DFT results

| Formula | Symmetry | System | Theory | Result |
|---|---|---|---|---|
| PbSrRu2O6 | No. 99 | - | DFT (LDA) | density of states N(E) averaged over approximately EF ± 0.2 eV 0.697 states/eV per atom; DOS spin polarization near EF 10.38 %; maximum spin magnetic moment on a single atom 0.949 μ_B |
| Ni6BSi2 | No. 189 | ε_biax = +1.6% in the (10-10) plane, all other strains zero | DFT-PBEsol | density of states N(E) averaged over approximately EF ± 0.2 eV 0.458 states/eV per atom; strain energy per atom 7.289 meV/atom; average in-plane stress (σxx + σyy)/2 (tensile > 0) 7.511 GPa |